Task: estimate the r²SCAN result for HTa$_{2}$ (P-3m1).
Answer: density 15.59 g/cm³, energy relative to competing phases 256 meV per atom, cohesive energy E$_{c}$ 6.02 eV/atom and DOS at the Fermi level 0.69 per eV per atom